Calculations on platinum on the silicon site in α-quartz silica (total spin moment of 1 μB in the -3 charge state and 0 μB in the -4 charge state) with HISS (remark: one charge is never the lowest (negative U); an unsure charge correction; one vibration describes it poorly; such values missed their lab check) yield a SHR in charge state -3, from the geometry of charge state -4 of 43, a 1D effective phonon energy ħΩ, charge -3, -3/-4 CCD of 30 meV, a SHR in charge state -4, from the geometry of charge state -3 of 59, a 1D effective phonon energy ħΩ, charge -4, -3/-4 CCD of 19 meV and an emission FWHM at 0 K for hole capture in charge state -4 of 0.57 eV.
Calculations on boron in an interstitial position in monoclinic hafnia (total spin moment of 1 μB in the 0 charge state and 0 μB in the -1 charge state) with DD-r²SCAN (remark: one charge is never the lowest (negative U); one vibration describes it poorly; such values missed their lab check) yield a SHR in charge state 0, from the geometry of charge state -1 of 28, a 1D effective phonon energy ħΩ, charge 0, 0/-1 CCD of 53 meV, a SHR in charge state -1, from the geometry of charge state 0 of 36 and a 1D effective phonon energy ħΩ, charge -1, 0/-1 CCD of 30 meV.
Calculations on interstitial H in β-Si3N4 (P63/m) (net spin 1 μB at charge 0 and 0 μB at charge -1, in a metastable form at charge -1) with HSE06 (remark: one charge is never the lowest (negative U); one vibration describes it poorly; such values missed their lab check) yield a SHR in charge state 0, from the geometry of charge state -1 of 37, a 1D effective phonon energy ħΩ, charge 0, 0/-1 CCD of 52 meV, a SHR in charge state -1, from the geometry of charge state 0 of 16, a 1D effective phonon energy ħΩ, charge -1, 0/-1 CCD of 96 meV and a FWHM at 0 K of the luminescence from electron capture by a centre of charge 0 of 0.45 eV.